Calculated properties

| formula | symmetry | functional | ⁵⁷Fe isomer shift [mm/s] |
|---|---|---|---|
| Rb$_{4}$FeCrO$_{8}$ | No. 31 | r²SCAN, calibrated | -1.02 |